Within optB86b-vdW, ordered Ga$_{0.25}$Al$_{0.625}$In$_{0.125}$N in Pm (remark: doubtful: it includes the strain energy of another functional's geometry) is found to have a mixing energy relative to GaAl$_{3}$N$_{4}$ and GaIn$_{3}$N$_{4}$ in the Pmn21 structure of 22.54 meV atom⁻¹.